Simulation summary

Crystal	Symmetry	System	Method	Remark	Exothermicity of O$_2$ uptake (RPA) [eV per molecule]
Bi1 Ga2 Sb1	#122	reaction: uptake_O2	the RPA on a reaction (on r2SCAN's orbitals, with some energies from r2SCAN+rVV10)	from its rivals	7.31
ReOsB4	Pmma	reaction: uptake_O2	the RPA on a reaction (on r2SCAN's orbitals)	-	8.22